First-principles data

crystal & space group & method & result \\
\hline
Ga2Se3 & R-3m & HSE06+D3 & density ρ 6.04 g/cc; decomposition energy (negative if stable) 139 meV/atom \\
Sc5Ru3 & P63/mcm & DFT (PBEsol) & density ρ 6.00 g/cc; decomposition energy (negative if stable) 72 meV/atom; DOS at the Fermi level 0.72 per eV per atom \\